crystal, symmetry, case, functional, result
Ag2 Ba1 Si2, I4/mmm, "(110)-plane biaxial strain: +2%, cell clamped out of plane", r2SCAN+SOC, average DOS within approximately ±0.2 eV of the Fermi level 0.355 states/eV per atom; strain-induced change in total energy 8.606 meV atom⁻¹; average in-plane stress (σxx + σyy)/2 (tensile > 0) 2.993 GPa
Al1 N1 Sc2 V1, P4/mmm, -, PBEsol, average DOS within approximately ±0.2 eV of the Fermi level 0.588 states/eV per atom; spin polarisation in the vicinity of the Fermi level -25.47 %; arithmetic mean of the Voigt and Reuss shear moduli 92.50 GPa; VRH Young's modulus 226.1 GPa; single-crystal elastic constant C11 266.6 GPa; single-crystal elastic constant C12 28.58 GPa